Computed values

In the lab, La2O3 (C-form, Ia-3) shows an optical gap of 5.6 eV (film, onset of strong absorption, UV absorption edge). At the GW (G0W0@PBE) level, hexagonal La2O3 (P-3m1) shows a calculated direct gap Eg,dir of 5.503 eV.